{"formula": "Cu₄Ge₂Ti₃", "sg": "P6̄2m, #189", "xc": "r²SCAN", "shear modulus of elasticity [GPa]": 77.9, "Young's modulus of elasticity [GPa]": 200, "negative ratio of transverse to axial strain": 0.28, "mass density [g/cm³]": 7.16, "B [GPa]": 152, "universal anisotropy": 0.33}
{"formula": "Cu₂FePd₈", "sg": "C2/m, #12", "xc": "r²SCAN", "shear modulus of elasticity [GPa]": 56.9, "Young's modulus of elasticity [GPa]": 154, "negative ratio of transverse to axial strain": 0.36, "mass density [g/cm³]": 11, "B [GPa]": 180, "universal anisotropy": 1.6}
{"formula": "AlNY₃", "sg": "Pm3̄m, #221", "xc": "r²SCAN", "shear modulus of elasticity [GPa]": 71.9, "Young's modulus of elasticity [GPa]": 172, "negative ratio of transverse to axial strain": 0.19, "mass density [g/cm³]": 4.71, "B [GPa]": 93.3, "universal anisotropy": 0.00}
{"formula": "O₁₁S₂V₂", "sg": "P2₁/c, #14", "xc": "r²SCAN", "shear modulus of elasticity [GPa]": 24.4, "Young's modulus of elasticity [GPa]": 62.1, "negative ratio of transverse to axial strain": 0.27, "mass density [g/cm³]": 2.77, "B [GPa]": 43.2, "universal anisotropy": 1.5}
{"formula": "Hf₂RhSi₂", "sg": "P4/mbm, #127", "xc": "r²SCAN", "shear modulus of elasticity [GPa]": 115, "Young's modulus of elasticity [GPa]": 286, "negative ratio of transverse to axial strain": 0.24, "mass density [g/cm³]": 10.6, "B [GPa]": 184, "universal anisotropy": 0.15}
{"formula": "LaRh₂Sn₄", "sg": "Pnma, #62", "xc": "r²SCAN", "shear modulus of elasticity [GPa]": 47.2, "Young's modulus of elasticity [GPa]": 122, "negative ratio of transverse to axial strain": 0.30, "mass density [g/cm³]": 8.93, "B [GPa]": 98.4, "universal anisotropy": 0.24}
{"formula": "Ga₄Pd₅Sr₂", "sg": "Fmmm, #69", "xc": "r²SCAN", "shear modulus of elasticity [GPa]": 35.1, "Young's modulus of elasticity [GPa]": 92.9, "negative ratio of transverse to axial strain": 0.32, "mass density [g/cm³]": 7.55, "B [GPa]": 84.1, "universal anisotropy": 0.50}
{"formula": "TaW", "sg": "P4/nmm, #129", "xc": "r²SCAN", "shear modulus of elasticity [GPa]": 103, "Young's modulus of elasticity [GPa]": 271, "negative ratio of transverse to axial strain": 0.32, "mass density [g/cm³]": 18, "B [GPa]": 254, "universal anisotropy": 0.03}